First-principles data

- wurtzite ZnO in P63mc, Ru on Zn's site, charge 0, spin 2, about Cs symmetry, nucleus: Zn with 4 O at 1.96 to 1.97 Å, 3.15 Å from the atom with the most spin, mean of 2 alike: PBEsol on HSE06 geometries quadrupole coupling eQVzz/h of ⁶⁷Zn -4.56 MHz, net spin on the atom (in its Voronoi cell) 0.017 electrons